| Formula | Space group | Theory | Polycrystalline shear modulus in the Voigt-Reuss-Hill approximation [GPa] | E_Hill [GPa] | Elastic tensor component C11 [GPa] | Elastic tensor component C12 [GPa] | Elastic tensor component C13 [GPa] | Elastic tensor component C33 [GPa] |
|---|---|---|---|---|---|---|---|---|
| Ni2MnFe | #123 | DFT-PBE | 70.93 | 184.6 | 256.1 | 47.40 | 145.7 | 235.2 |